DFT results

Q: What does r²SCAN with HSE06 band edges give for a Sb interstitial in Bi3SbO7 [No. 2] (defect formation energy minimized over growth conditions)?
A: The ΔH_f (E_F = E_VBM + E_g/2) is 2.04 eV.

Task: estimate the r²SCAN+rVV10 with HSE06 band edges result for In on Cd's site in MgCd3Te4 [P-43m] (in the growth that favours it most) (remark: further charges may be stable).
Answer: ΔH_f (E_F = E_VBM + E_g/2) 0.07 eV